Within DD-PBE0 on HSE06 geometries, O-site S in HfZrO4 (HZO) [Pc] (polar orthorhombic phase, Hf and Zr in alternate (001) planes, charge -1, spin 1/2, on the O site with 1 Hf and 2 Zr at a mean 2.11 Å, about C1 symmetry, nucleus: Zr with 6 O at 2.10 to 2.38 Å and 1 S at 2.37 Å, with the most spin) (remark: not checked against measurements) is found to have a quadrupole coupling eQVzz/h of ⁹¹Zr of -46.9 MHz.
Within DD-PBE0 on HSE06 geometries, O-site Cl next to Zr-site Nb in monoclinic zirconium dioxide (charge -1, spin 1/2, on the O site with 3 Zr at a mean 2.09 Å, about C1 symmetry, nucleus: Zr with 7 O at 2.06 to 2.30 Å, 3.4 Å from the atom with the most spin) (remark: not checked against measurements; the sign means little, as η is near 1) is found to have a quadrupole coupling eQVzz/h of ⁹¹Zr of -22.9 MHz.